When the reaction MoO2Cl2* + SiH3* → MoO2Cl* + SiH3Cl* on Si-terminated tetragonal MoSi2(112) is calculated with RPBE//rev-vdW-DF2 (remark: only an estimate, as no saddle converged), the activation barrier from the separately adsorbed reactants is 2.99 eV.

When the etch step (*Si)3Si• + SF4(g) → (*Si)3SiF + SF3(g) (the dangling bond taking F from SF4) on (111)-oriented silicon in which every top surface atom carries one H atom (periodic slab with a lateral area of 1.15 nm²) is calculated with HSE06-D3(BJ)//r2SCAN+rVV10 with a ωB97M-V cluster correction (remark: not checked against measurements; its electronic state is in doubt), the reaction energy (from the separated reactants to the adsorbed products, before desorption) is -1.95 eV.

We ran r2SCAN+rVV10 on one Ga atom on free-standing 1L 1H-MoS2 with a 21.8°-misoriented 5-7 tilt boundary with Mo-Mo bonds (remark: not checked against measurements; assumes that the spin changes freely; leaving the opening costs more) and found that its barrier to pass through the sheet from where it lands is 0.40 eV.

We ran r2SCAN+rVV10 on rock-salt Ga0.75Sc0.25N doped with 12.5 at.% Lu (cation basis) (σ = 0, single SQS configuration, Ga30Sc12Lu6N48) and found that its effective coordination number of N is 5.8 and its mean bond length of N is 2.169 Å.

We ran PBEsol ΔSCF on r2SCAN+rVV10 geometries on a surface Ti atom (bonded to 5 N, and to Cl of the adsorbate; 0.1 Å below the adsorbate-free surface's top heavy atom; one of 2 alike) beside the adsorbed product of the step HfCl3* → HfCl2* + Cl* (earlier: HfCl4 dissociates at its bond to Cl) on clean TiN(100) surface (θ = 0.86 nm⁻²) (remark: its lab check passed, but had no case like this; the product may have lower forms) and found that its core-level Ti 2p3/2 binding-energy shift (relative to the substrate's own line) is 0.04 eV.

When an ordered monolayer of the phosphonic acid C6H7O3P (R-PO(OH)2 → RPO3H* + H*, R = phenyl, H* on a surface anion) on pristine Cu2O(111) is calculated with BEEF-vdW on rev-vdW-DF2 geometries (remark: not checked against measurements; a non-stoichiometric surface may be more stable; a small difference, which magnifies errors; at one density or more, not every molecule is bonded to the surface; at one density or more, protons moved, so the layer isn't quite the equation's product; at one density or more, includes a rearrangement of the surface), the reaction energy per added molecule (on going from 3.23 to 4.84 per nm², negative if favourable) is -0.4 eV.

We ran LDA on polar orthorhombic (Pca21) Hf0.5Zr0.5O2 with Be on 3.12% of the cation sites and compensating vacancies on 1.56% of the O sites (stress-free, one quasi-random Zr16Hf15BeO63 cell) (remark: not checked against measurements) and found that its lattice constant a is 5.191 Å, its lattice constant b is 4.995 Å and its lattice constant c is 5.031 Å.

We ran rev-vdW-DF2 on the reaction Ta((CH3)3CNH)(NH3)* → Ta((CH3)3CN)(NH3)* + H* on N-terminated ε-TaN(10-11) (remark: this method puts whole depositions too far uphill) and found that its reaction energy (each species adsorbed separately) is -0.87 eV.

We ran r2SCAN+rVV10 on antipolar orthorhombic (Pbca) ZrO2 with Y on 12.5% of the cation sites and F on 6.25% of the anion sites (stress-free, one quasi-random Zr28Y4O60F4 cell) (remark: not checked against measurements) and found that its shortest edge of the pseudocubic cell is 5.083 Å, its middle edge of the pseudocubic cell is 5.137 Å and its longest edge of the pseudocubic cell is 5.284 Å.

We ran r2SCAN + Boltzmann transport with a constant mean free path on RbAu4In6 in P-6m2 (r2SCAN structure) (remark: not checked against measurements) and found that its transverse orbital magnetoresistance Δρ/ρ (averaged over three axes, with field times mean free path at 100 T nm) is 3.8 %, its transverse orbital magnetoresistance Δρ/ρ (averaged over three axes, with field times mean free path at 1000 T nm) is 82 %, its longitudinal orbital magnetoresistance Δρ/ρ (averaged over three axes, with field times mean free path at 100 T nm) is 1.4 % and its longitudinal orbital magnetoresistance Δρ/ρ (averaged over three axes, with field times mean free path at 1000 T nm) is 22 %.

We ran scalar-relativistic MP2 on an isolated neutral Li–Zn atom pair (lowest-energy state found, with respect to the isolated atoms) (remark: not checked against measurements) and found that its interaction energy (0.3 Å apart) is 750.5 eV, its interaction energy (0.35 Å apart) is 513.3 eV, its interaction energy (0.4 Å apart) is 367.1 eV, its interaction energy (0.45 Å apart) is 271.8 eV, its interaction energy (0.5 Å apart) is 205.9 eV and its interaction energy (0.6 Å apart) is 121.3 eV.

We ran r2SCAN+rVV10 on Sn incorporated on the Se sublattice (Sn_Se) in rhombohedral InSe (substitutional site 3a, coordination number 3 with In ligands, mean bond length at the site 2.65 Å) and found that its unpaired electrons (charge 0) is 0.0, its unpaired electrons (charge -1) is 1, its unpaired electrons (charge -2) is 0.0 and its local moment on the Sn atom (charge -1, in its PAW sphere) is 0.20 μB.

We ran DD-PBE0 on chlorine substituting for oxygen in amorphous indium gallium oxide with In:Ga = 2:1 (O site initially coordinated by four In (2.08, 2.14, 2.15, 2.40 Å), Fermi level at the CBM, chemical potentials from ½Cl2 and ½O2) (remark: a learned potential made the glass; not checked against measurements; one site in one model) and found that its formation energy (charge +1) is 2.58 eV.

When the reaction FC6H4NH2 → C6H5FN* + H* (by N-H scission) on bare W(110) (1.13 nm² cell) is calculated with optB88-vdW//r2SCAN+rVV10 (remark: not checked against measurements), the reaction energy (from the separated reactants to the adsorbed products) is -2.97 eV.

We ran LAK on interstitial N in a stack of orthorhombic Hf0.5Zr0.5O2 between W(001) electrodes with 6.0 more O per nm² (at interface 1, within the outer electrode plane, coverage 7.5×10¹³ cm⁻²) (remark: one site in one model) and found that its Bader charge of the N atom is -1.59 e.

When Au incorporated on the Zn sublattice (Au_Zn) in GaInO4Zn in R3m, rhombohedral (modeled as ordered, q = +1 defects at 1E20/cm³, 300 K, single-mode relaxation-time approximation, no phonon scattering by electrons or holes) is calculated with PBEsol (partly with r2SCAN force constants) + T-matrix and Boltzmann transport (remark: the same calculation in r2SCAN missed its lab check on dopants that give free carriers; the defect's scattering is probably a little low; the real, disordered material conducts heat much less well), the phonon frequency (below which 50% of the heat is carried) is 1.2 THz and the phonon mean free path (below which 50% of the heat is carried) is 250 nm.

We ran LAK on r2SCAN geometries on an In atom (bonded to 4 O and 1 H; to 4 O without the defect; 2.03 Å from the defect) at an O vacancy holding one H (charge -1; as H on metal; the missing O was bonded to 2 In and 2 Zn; nearest metals Zn at 1.9 Å, In at 2.1 Å, In at 2.1 Å, Zn at 2.5 Å and In at 3.2 Å) in amorphous phase of In-Ga-Zn-O with 5:1:6 cation stoichiometry (remark: such values missed their lab check, which had only other elements; a learned potential made the glass; it may ionize in a larger cell; metals trap two of the electrons, and in HSE06 such forms are almost never as stable as charge +1) and found that its quadrupole coupling C_Q of ¹¹⁵In is 215 MHz.

When thermal ALD of NiSi2 on Si-terminated NiSi2(111) from NiCp2, then SiH3N(CH3)2 (doses: 10 Pa for 2 s then 100 Pa for 10 s, with 5 s purges) is calculated with a mean-field microkinetic model on r2SCAN+rVV10//rev-vdW-DF2 (worse than guessing on published processes) (remark: this model missed its lab check; growth from the precursor alone may be false; the model has no sink for the precursor's carbon, so any that stays limits growth; no sign that the precursor is stable), the highest temperature of the ALD window (scanned from 50 to 400 °C) is 400 °C.

We ran transition-state theory on r2SCAN+rVV10 on the reaction O-H* + HfCp(OMe)3 → O-Hf(C5H5)(OMe)2* + MeOH (HfCp(OMe)3 = (cyclopentadienyl)trimethoxohafnium) at a full inhibitor layer of acetic acid (bound by AcOH + OH* → C2H3O2* + H2O; 3.4 per nm²), less one molecule per cell, on a-SiO2 slab with 4.1 surface OH per nm² (1.45 nm² supercell, gas pressure 10 Pa) (remark: not checked against measurements; one patch of a glass that a learned potential made; the slab has a lower form; with estimated vibrations) and found that its log10 of the rate constant of desorption of the gaseous product in s⁻¹ (250 °C) is 12.3 and its log10 of the reaction probability per collision (250 °C) is -3.2.

We ran optB88-vdW//rev-vdW-DF2 on an adlayer of atomic F on Si/Ti-terminated Ti5Si3(0001) (1.44 nm² cell) (remark: not checked against measurements; the surface itself rearranges; lies above a mixture of thinner and denser layers in rev-vdW-DF2; its magnetic state may differ from rev-vdW-DF2's; the program warned about an electronic state) and found that its mean formation energy per adsorbate (12.5 per nm², against F2(g)) is -4.08 eV.

We ran LAK on r2SCAN geometries on a Zn atom (bonded to 4 O; 3.97 Å from the defect) at an O vacancy (charge 0; the missing O was bonded to 3 In and 1 Zn; nearest metals Zn at 1.5 Å, In at 2.0 Å, In at 2.4 Å, In at 2.7 Å and In at 3.4 Å) in amorphous phase of In-Ga-Zn-O with 3:1:2 cation stoichiometry (remark: such values missed their lab check; a learned potential made the glass; includes a lasting rearrangement of the glass) and found that its quadrupole coupling C_Q of ⁶⁷Zn is 25.0 MHz.

When the asymmetric 61.9° grain boundary (1 -5 5)/(-7 -1 1) (Σ17) in L12 Al3Li is calculated with PBEsol (remark: not checked against measurements; sensitive to the k-points), the grain boundary energy is 0.44 J/m².

We ran PBE0-D3(BJ)//ωB97X-D3(BJ) on gaseous ReO2F2 (name: difluorodioxorhenium) (remark: not checked against measurements) and found that its vertical ionization energy is 10.25 eV, its adiabatic ionization energy is 9.31 eV, its vertical electron affinity is 2.02 eV, its adiabatic electron affinity is 2.55 eV and its anion vertical detachment energy is 3.44 eV.

We ran optB88-vdW//rev-vdW-DF2 on dissociation of adsorbed cyclo[C(CH(CH2)(CH3))CHCC(CH3)(O)CHCH] into cyclo[C(CH(CH2)2)CHCC(CH3)(O)CHCH]* and H* on Ru(10-15) (remark: not checked against measurements) and found that its reaction energy (each species adsorbed separately) is 0.10 eV.

When Au_4 cluster on 1L-WSe2 (before reaction with the surface) is calculated with rev-vdW-DF2 (remark: the same calculation in r2SCAN+rVV10 missed its lab check), the energy of the heaped or upright form less the flat-lying form is -0.80 eV.

When Ge on N's site in wurtzite AlN in P63mc (charge +2, spin 3/2, about C3v symmetry, nucleus: Ge with 4 Al at 2.40 to 2.44 Å, part of the defect and with the most spin) is calculated with r2SCAN on HSE06 geometries (remark: the isotropic part lacks core polarization), the isotropic ⁷³Ge hyperfine coupling a is 6.02 MHz and the axial ⁷³Ge hyperfine coupling b (A∥ = a + 2b) is 0.44 MHz.

When Cu migration by the vacancy mechanism in TaSi2 in P6222 (on Si's site, paired with a vacancy of Si) is calculated with RPBE on r2SCAN geometries (remark: the same calculation in r2SCAN missed its lab check), the activation energy of diffusion at a fixed vacancy concentration is 1.07 eV.

We ran r2SCAN on an O atom (bonded to 2 In and 1 Ga; to 2 In and 2 Ga without the defect; 2.91 Å from the defect) at interstitial H (charge -1; as a hydroxyl; nearest metals In at 2.6 Å, Ga at 2.7 Å, In at 2.8 Å, In at 2.9 Å and In at 2.9 Å) in amorphous In-Ga-Zn oxide (In:Ga:Zn = 2:2:1) (remark: not checked against measurements; a learned potential made the glass; the structure isn't a minimum in HSE06; metals trap two of the electrons, and in HSE06 such forms are almost never as stable as charge +1; includes a lasting rearrangement of the glass; without the cell's charged background, about 0.2 eV higher per unit of positive charge; with the core hole its sign may differ) and found that its initial-state O 1s binding-energy shift (relative to its element's mean in the defect-free film) is -0.26 eV and its initial-state O 1s binding-energy shift (relative to the same atom without the defect) is -0.41 eV.

When tetragonal (P42/nmc) ZrO2 with uncompensated vacancies on 3.12% of the O sites (clamped to the polar phase's (001) plane at +2% biaxial strain, in its own lowest orientation, Zr32O62 cell) is calculated with r2SCAN+rVV10 (remark: the cell is held, and may deform if free; the atoms moved further after the cell was relaxed, which leaves some stress), the mean Born effective charge of Zr is 5.28 e and the mean Born effective charge of O is -2.72 e.

When acac adsorbed on Co/Si-terminated CoSi(100) precovered with 15.4 Si per nm² (1.56 nm² cell, acac: acetylacetonate) is calculated with r2SCAN+rVV10//rev-vdW-DF2 (remark: the same calculation in rev-vdW-DF2 missed its lab check on clean surfaces; the surface itself rearranges; an adsorbed state may be short-lived; the layer is metastable; the slab's lower magnetic state isn't used; the clean surface's cell may differ in width), the change in adsorption energy from the clean surface (positive if weaker) is 0.26 eV.

When the gas-phase reaction Zn(NMe2)2 + HF → ZnF(NMe2) + HNMe2 is calculated with ωB97M(2)//PBE0-D3(BJ) (remark: not checked against measurements), the reaction enthalpy at 298 K is -54.6 kJ/mol.

We ran a mean-field microkinetic model on RPBE//rev-vdW-DF2 (worse than guessing on published processes) on thermal ABC-type ALD of Al3Ti (A = Ti(C6H6)2, B = Al(CH3)3, C = H2) on Al-terminated Al3Ti(110) (doses: 10 Pa for 2 s then 100 Pa for 10 s then 100 Pa for 10 s, with 5 s purges) (remark: this model missed its lab check; the model has no sink for the precursor's carbon, so any that stays limits growth; saturation is unsure, as dense layers rebuild the surface; no growth of Al3Ti, with solid TiC favoured; that may be false, as this functional puts deposition too far uphill; not yet steady) and found that its net Al growth per cycle (200 °C) is -0.068 atoms/nm² and its net Ti growth per cycle (200 °C) is 0.00 atoms/nm².